First-principles data

CCC(ads) → C2(ads) + C(ads) on Ru(101̄1) / harmonic transition-state theory on optB88-vdW//rev-vdW-DF2 (remark: the same calculation in rev-vdW-DF2 missed its lab check on barriers) / log10 k_fwd (s⁻¹) at 200 °C: 4.3 / log10 k_fwd (s⁻¹) at 300 °C: 5.9 / log10 k_fwd (s⁻¹) at 400 °C: 7.0 / 300 °C reverse rate constant per site at unit coverages, log10(k/s⁻¹): 0.5
amorphous InGaZnO₄ quenched at 3 K/ps, O atom (neighbours Ga at 1.91 Å (which has 5 O), Ga at 1.92 Å (5 O), Zn at 1.94 Å (4 O); 2.79 Å from the defect) at an O vacancy holding one H (charge +1; as H on metal; the missing O was bonded to 1 Ga and 3 Zn; nearest metals Ga at 1.8 Å, Zn at 1.9 Å, Zn at 2.9 Å, Zn at 3.1 Å and Ga at 3.3 Å) / HSE06 ΔSCF on r2SCAN geometries (remark: not checked against measurements; a learned potential made the glass; includes a lasting rearrangement of the glass; without the cell's charged background, about 0.2 eV higher per unit of positive charge) / O 1s core-level binding energy shift relative to the O average in the defect-free film: 0.29 eV